Calculated properties

formula & symmetry & system & functional & remark & result \\
\hline
indium-doped Si3Ge (P-4m2) containing 2.5×10²⁰ cm⁻³ of substitutional In_Ge (2.08% of that sublattice) & - & ordered alloy phase, periodic dopants in the neutral charge state, undoped r2SCAN lattice vectors, spin-orbit effects omitted & TASK on r2SCAN geometries & not checked against measurements & EV − EF (undoped host with the same number of holes in jellium) 0.164 eV \\
α-quartz SiO2 & P3_221 & P atom occupying an O lattice site, total magnetic moment 1 μB for q = +4 and 0 μB for q = +3, metastable configuration at q = +3 & DFT-HSE06 & it has rearranged away from the named sites; one charge is never the lowest (negative U); a lower electronic state was found; an unsure charge correction; such energies were too low in their lab check & vertical emission energy for recombination of a conduction band electron with the defect in charge state +4 3.45 eV; vertical optical ionization energy, electron to the conduction band, initial charge state +3 5.75 eV; vertical optical emission energy, defect to valence band, charge +3 before capture 2.07 eV; vertical photoionization energy for hole emission from charge state +4 4.37 eV \\
MeNH2 adsorbed on Si0.5Ge0.5(100)-(2×1), with one H on each dimer atom & - & molecular adsorbate, areal density 0.82 nm⁻² & rev-vdW-DF2//r2SCAN+rVV10 & not checked against measurements; one random arrangement of the alloy & Ead (negative values indicate attraction to the surface) -0.28 eV \\
Ge & Fd-3m & coherent twin boundary on (111), under 3% compressive strain along the plane's normal, counting the work against that constant stress, repeated every 35 Å & HSE06 on r2SCAN geometries & not checked against measurements; a shift away from the gap comes only from the repetition & calculated narrowing of the energy gap Eg 0.052 eV; ΔE_VBM (E_VBM minus that of the perfect crystal) -0.004 eV; conduction band minimum relative to that of the pristine bulk -0.056 eV \\
Cl/InP(110) with 16.3 Cl atoms nm⁻² adsorbed on the originally clean surface & - & reaction HCl(g) → Cl(surface) + 1/2 H2(g), cell area 1.47 nm² & r2SCAN+rVV10 & this method missed its lab check on metals; a rebuilt layer, which a real surface needn't reach & cumulative average reaction energy up to this coverage, starting from zero -0.65 eV \\
Cu (111), bare & - & reaction MeSO3H → CH3O3S* + H* (by C-H scission; MeSO3H = methanesulfonic acid), supercell area of 0.88 nm² & rev-vdW-DF2//r2SCAN+rVV10 & not checked against measurements & reaction energy before product desorption, relative to the separated reactants, with the surface annealed 0.06 eV \\
Al2O3 & R-3c & corundum structure, equibiaxial tensile strain in the (11-20) plane, out-of-plane stress relaxed & DFT-r2SCAN & past the first instability in r2SCAN & interatomic distance of the most elongated Al-O neighbor pair at 10% applied biaxial strain 2.254 Å; interatomic distance of the most elongated Al-O neighbor pair at 12% applied biaxial strain 2.357 Å; interatomic distance of the most elongated Al-O neighbor pair at 14% applied biaxial strain 2.469 Å; interatomic distance of the most elongated Al-O neighbor pair at 16% applied biaxial strain 2.577 Å \\
amorphous InGaZnO4 of low density (5.24 g/cm³) & - & O atom (bonded to 2 In and 1 Ga; 3.52 Å from the defect) at interstitial H (charge -1; as a hydroxyl; nearest metals In at 2.5 Å, In at 2.7 Å, Zn at 2.8 Å, In at 2.8 Å and In at 3.1 Å) & LAK on r2SCAN geometries & such values missed their lab check; a learned potential made the glass; metals trap two of the electrons, and in HSE06 such forms are almost never as stable as charge +1; includes a lasting rearrangement of the glass & NQCC C_Q for ¹⁷O 4.96 MHz \\
Al & Fm-3m & step along [011] on the (100) surface, unreconstructed, one layer high, from the vicinal (11 -1 1) surface with terraces 15.6 Å wide, mean over the Al atoms with 8 neighbours within 3.41 Å & DFT-PBEsol & - & z − z_bulk (z along the outward normal of the vicinal surface) -0.01 Å; mean bond-length relaxation (d − d_bulk)/d_bulk 0.1 % \\
amorphous Si3N4 with 4.3×10¹⁴ cm⁻² NH2 and 4.3×10¹⁴ cm⁻² NH & - & tricarbonyl(trimethylenemethane)ruthenium adsorbed on a full inhibitor layer of butanoic acid (bound by nPrCOOH + NH2* → C4H7O2* + NH3; 4.3 per nm²), supercell area of 1.16 nm² & r2SCAN+rVV10 & not checked against measurements; one patch of a glass that a learned potential made; the slab has a lower form & molecular E_ads, negative for exothermic adsorption -0.56 eV \\
electron-impact fragmentation of SnCl2(CO) gas into the cation SnCl(CO)⁺ and the atomic anion Cl⁻ & - & - & B2GP-PLYP-D3(BJ)//ωB97X-D3(BJ) & not checked against measurements & thermodynamic threshold (T = 0 K) 7.21 eV \\
gas-phase dissociation Al(EtCp)Me2 → Al(EtCp)Me + CH3 & - & - & ωB97M-V//ωB97X-D3(BJ) & not checked against measurements & ΔE_diss(0 K) 3.40 eV \\
reaction FeI(CO)(g) + e⁻ → FeI⁺(g) + CO(g) + 2e⁻ & - & - & B2GP-PLYP-D3(BJ)//ωB97X-D3(BJ) & not checked against measurements & thermodynamic threshold (T = 0 K) 9.63 eV \\
Ru (0001), bare & - & reaction Ru(EtCp)(dmpd) → C14H19Ru* + H* (by C-H scission; Ru(EtCp)(dmpd) = (2,4-dimethylpentadienyl)(ethylcyclopentadienyl)ruthenium) at a full inhibitor layer of pyridine (bound by pyridine → pyridine*; 2.5 per nm²), supercell area of 1.57 nm² & r2SCAN+rVV10 & - & interatomic distance between the reacting carbon and hydrogen atoms at the transition state 1.62 Å; interatomic distance between the reacting hydrogen and ruthenium atoms at the transition state 1.65 Å; interatomic distance between the reacting carbon and ruthenium atoms at the transition state 2.32 Å \\
pentane-2,4-dionate on the Ir(211) surface & - & 1.09 nm² cell, acac: acetylacetonate & rev-vdW-DF2 & - & Φ(θ = 3.7 nm⁻²) 3.09 eV; average net Bader charge on each adsorbate at 3.7 nm^-2 -0.50 e \\
amorphous multicomponent oxide with In, Ga and Zn cations in a mole ratio of 3:1:2 & - & O atom (bonded to 3 In and 1 Zn; 2.66 Å from the defect) at an O vacancy (charge +2; the missing O was bonded to 2 In and 2 Zn; nearest metals Zn at 2.1 Å, In at 2.4 Å, In at 2.5 Å, Zn at 2.5 Å and In at 3.2 Å) & HSE06 on r2SCAN geometries & such values missed their lab check; a learned potential made the glass & NQCC C_Q for ¹⁷O -3.40 MHz \\